{"compound": "transition state of the gas-phase reaction Ru(dmpd)2 + Si(OH)4 → Ru(OSi(OH)3)(dmpd) + Hdmpd", "system": "singlet path; second reactant: a molecular model of a silanol, in a model with no Si-H; surface modeled: silica; Hdmpd: 2,4-dimethyl-1,3-pentadiene, dmpd: 2,4-dimethylpentadienyl", "method": "ωB97X-D3(BJ)", "H-C distance (forming bond) [Å]": 1.37, "H-C Mayer bond order (forming bond)": 0.56}
{"compound": "Ti adatom on free-standing graphene with a H-passivated six-atom pore (one ring missing), one H on each of the 6 rim atoms", "method": "HSE06+rVV10 on r2SCAN+rVV10 geometries", "remark": "not checked against measurements", "barrier to pass through the sheet from where it lands [eV]": 1.27}
{"compound": "AlN(0001) with 75% of the surface Al atoms bearing NH₂ and 25% bearing NH₃", "system": "tris(acetylacetonato)ruthenium adsorbed, cell footprint 1.00 nm²", "method": "transition-state theory on r2SCAN+rVV10", "remark": "not checked against measurements; crowded by its periodic images; the polar slab has an unscreened field", "Arrhenius activation energy of molecular desorption (250 °C) [eV]": 0.79, "log10 of the prefactor of molecular desorption in s⁻¹ (250 °C)": 20.4, "log10 of the rate constant of molecular desorption in s⁻¹ (150 °C)": 11.1, "log10 of the rate constant of molecular desorption in s⁻¹ (250 °C)": 12.9}
{"compound": "In in place of one Rh atom 1.2 Å below the Rh(110) surface", "method": "rev-vdW-DF2", "remark": "this method missed its lab check on pure metals", "substitution energy (In taken from gaseous InH3 minus 3/2 H2, Rh returned to solid Rh) [eV]": -2.85, "segregation energy (from the like site 5.2 Å deep, negative if this site is favored) [eV]": -0.58}
{"compound": "Rh₂Si(1 0 1) slab", "space_group": "Pnma", "system": "outer planes as cut: Si/Rh/Rh/Rh at depths of 0.0/0.2/0.5/0.7 Å, number 2 by rising energy of 2 such terminations, which differ deeper down, axes: 5.5 × 3.9 × 7.4 Å", "method": "r2SCAN+rVV10//rev-vdW-DF2", "remark": "not checked against measurements", "surface energy [J/m2]": 2.62}
{"compound": "clean amorphous Al₂O₃ surface", "system": "C atom (in C2H6Al; bonded to 3 H and Al, and to Al of the surface) of reacted AlMe3 (split into C2H6Al (on Al and O) and CH3 (on Al)), 0.90 nm⁻² coverage", "method": "r2SCAN ΔSCF on r2SCAN+rVV10 geometries", "remark": "its lab check passed, but had no case like this; one small patch, and a learned potential made the glass; other products may be lower", "core-level C 1s binding energy (from the vacuum level of the adsorbate-free surface, calibrated to one measured line) [eV]": 290.60}
{"compound": "amorphous Ga2O3", "system": "O atom (bonded to 3 Ga; 3.36 Å from the defect) at an O vacancy holding one H (charge -1; as H on metal; the missing O was bonded to 4 Ga; nearest metals Ga at 1.9 Å, Ga at 2.1 Å, Ga at 2.2 Å, Ga at 2.3 Å and Ga at 3.2 Å)", "method": "LAK on r2SCAN geometries", "remark": "such values missed their lab check; a learned potential made the glass; metals trap two of the electrons, and in HSE06 such forms are almost never as stable as charge +1", "quadrupole coupling C_Q of ¹⁷O [MHz]": 5.20}
{"compound": "NiSi", "space_group": "Pnma", "system": "chromium replacing nickel", "method": "RPBE + defect scattering theory", "remark": "not checked against measurements; it's magnetic in only some functionals", "residual resistivity in the dilute limit (averaged over directions) [μΩ cm per at.%]": 26.1}